DFT (r2SCAN) predicts that Pd2IrSb2Te (space group Pnma, orthorhombic) has a formation energy of -0.34 eV per atom.

DFT (r2SCAN) gives BaTiN2 (space group R3) a shear modulus of 24 GPa and a Young's modulus of 62 GPa.

DFT (r2SCAN) predicts that LiAgAu2Ti2O6 (space group Cmcm) has a formation energy of -2.03 eV per atom.

DFT (r2SCAN) gives Bi2Pt3Na4 (space group P-62m, hexagonal) a bulk modulus of 56 GPa.

RPA, on RPBE's structures gives the (001) surface of Ti2BiN (space group Pmmn) (sites: 1) an adsorption energy of H in the RPA of 0.56 eV.

GW (G0W0 from r²SCAN) gives LiC32O4N2H33 (space group P1, triclinic) a computed band gap of 4.43 eV.

r²SCAN+rVV10 gives VLi2F6 (space group R-3, rhombohedral) a shear modulus of 13 GPa and a Young's modulus of 35 GPa.

DFT (r2SCAN) gives Al2BaO4 (space group P-31m, trigonal) a density of 4.18 g/cm³, an energy above competing phases of 10 meV/atom and a cohesive energy of 6.26 eV/atom. In experiments on Al2BaO4 (P63), the density is 3.99 g/cm³.